compound & space group & theory & result \\
\hline
CuZn4 & I4/m & DFT (r2SCAN) & elastic constant C$_{16}$ -5.9 GPa \\
Rh$_{2}$GaSn & P4/mmm, #123 & DFT (r2SCAN) & electric field gradient V$_{zz}$ at Sn -11.0 ×10²¹ V/m²; η of the EFG at Sn 0.00 \\
Mg4SnSi & P4/mmm & DFT (r2SCAN) & ab-plane hole mass 0.29 m_e; m$_{h}$* (∥ c) 0.36 m_e \\
Ca2CuAu2 & Immm & DFT (r2SCAN) & Bader volume averaged over Ca sites 14.3 Å^3; Bader volume averaged over Cu sites 20.3 Å^3; Bader volume averaged over Au sites 30.9 Å^3 \\
La$_{3}$Pd$_{2}$Cu & P2$_{1}$/m, #11 & DFT (r2SCAN) & La 5d partial density of states at the Fermi level per eV per La atom 1.04; La 4f partial density of states at the Fermi level per eV per La atom 0.093; Pd 4d partial density of states at the Fermi level per eV per Pd atom 0.11; Cu 3d partial density of states at the Fermi level per eV per Cu atom 0.070 \\
CsBaInCl6 & P-31c & r²SCAN+rVV10 & mean Bader effective charge Q$_{B}$ of Cs 0.89 e; mean Bader effective charge Q$_{B}$ of Ba 1.63 e; mean Bader effective charge Q$_{B}$ of In 1.76 e; mean Bader effective charge Q$_{B}$ of Cl -0.71 e \\
Hg(HF)$_{2}$(AsF$_{6}$)$_{2}$ & P$\bar{1}$, #2 & r²SCAN + spin-orbit coupling & valence-band spin splitting 0.00 meV; valence-band spin-splitting coefficient α 0.00 eV Å; spin-orbit-induced spin splitting in the conduction band 0.00 meV; CB spin-splitting coefficient α 0.00 eV Å \\
Y2NiAu & P21/m & DFT (r2SCAN) & absorption cross section per unit volume of a small sphere in water from 400 to 700 nm 23 μm²/μm³; absorption cross section per unit volume of a small sphere in water from 700 to 1350 nm 6.1 μm²/μm³ \\